compound	space group	theory	density [g/cm³]	energy above competing phases [meV/atom]	cohesive energy [eV/atom]
Ca6O8Zr	Fm-3m, No. 225	r2SCAN+rVV10	3.55	24	6.19